We ran LAK on r²SCAN geometries on an O atom (neighbours In at 2.02 Å (which has 4 O), In at 2.10 Å (6 O), In at 2.24 Å (4 O); 3.09 Å from the defect) at an O vacancy holding one H (charge 0; as H on metal; the missing O was bonded to 1 In, 1 Ga and 1 Zn; nearest metals Ga at 1.6 Å, In at 1.8 Å, Ga at 2.6 Å, Ga at 3.5 Å and Ga at 3.6 Å) in amorphous InGaZnO4 (remark: not checked against measurements; a learned potential made the glass; the structure isn't a minimum in HSE06; this form is never the stable one in HSE06) and found that its ¹⁷O Fermi contact term is -65.5 MHz, its smallest-magnitude principal value of the ¹⁷O hyperfine tensor is -55.1 MHz, its intermediate-magnitude principal value of the ¹⁷O hyperfine tensor is -55.2 MHz and its largest-magnitude ¹⁷O A-tensor principal component is -86.2 MHz.